When an ordered monolayer of the alkyne C14H26 (R-C≡CH → RCC* + ½ H2, R = dodecyl) on clean copper (111) surface (surface density 3.64 molecules per nm², 1 in each cell) is calculated with r²SCAN+rVV10 on rev-vdW-DF2 geometries (remark: this kind of calculation missed its lab check; such changes were mostly too negative), the work function change upon coating is -1.81 eV.